Simulation summary

crystal, case, method, remark, result
conversion of adsorbed MoI4 and adsorbed SiCl3 into adsorbed MoI3 and adsorbed SiCl3I on Si-terminated tetragonal MoSi2(112), -, harmonic transition-state theory on optB88-vdW//rev-vdW-DF2, "the same calculation in rev-vdW-DF2 missed its lab check on barriers; the surface itself rearranges; only an estimate, as no saddle converged", "log10(kf/s⁻¹) at 200 °C, per site at unit coverages 0.8; log10(kf/s⁻¹) at 300 °C, per site at unit coverages 2.9; log10(kf/s⁻¹) at 400 °C, per site at unit coverages 4.3; log10 of the reverse rate coefficient in s⁻¹ per surface site at 300 °C, for unit coverages of the reacting species 1.3"
the reaction Rh(C2H4)2(Cp)* → Rh(C2H4)2* + (Cp)* on Si-terminated MnP-type RhSi(011) (axes b < a < c), -, harmonic transition-state theory on rev-vdW-DF2, this method missed its lab check on barriers; DFT didn't follow the whole path; the saddle is mainly another motion than the bond's breaking, "log10 of the forward rate coefficient in s⁻¹ at 200 °C 7.3; log10 of the forward rate coefficient in s⁻¹ at 300 °C 8.4; log10 of the forward rate coefficient in s⁻¹ at 400 °C 9.2; log10 of the reverse rate coefficient in s⁻¹ per surface site at 300 °C, for unit coverages of the reacting species -6.9; log10 of the reactive sticking probability at 300 °C -1.8"
reaction Ni(iPr-amd)* → Ni(CH3CH(CH3)NC(CH2)NCH(CH3)CH3)* + H* on Si-terminated NiSi2(111), "iPr-amd: N,N'-diisopropylacetamidinate", harmonic transition-state theory on RPBE//rev-vdW-DF2, "the barrier may be too low, as DFT didn't follow the whole path", "log10 of the forward rate coefficient in s⁻¹ at 200 °C -3.6; log10 of the forward rate coefficient in s⁻¹ at 300 °C -0.7; log10 of the forward rate coefficient in s⁻¹ at 400 °C 1.2; log10 of the reverse rate coefficient in s⁻¹ per surface site at 300 °C, for unit coverages of the reacting species 6.9"
elementary step Mo(C2H4)F5* + * → MoF5* + C2H4* on Mo(110), -, harmonic transition-state theory on r²SCAN+rVV10//rev-vdW-DF2, the same calculation in rev-vdW-DF2 missed its lab check on barriers, "log10 of the forward rate coefficient in s⁻¹ at 200 °C 12.5; log10 of the forward rate coefficient in s⁻¹ at 300 °C 12.5; log10 of the forward rate coefficient in s⁻¹ at 400 °C 12.6; log10 of the reverse rate coefficient in s⁻¹ per surface site at 300 °C, for unit coverages of the reacting species -1.2"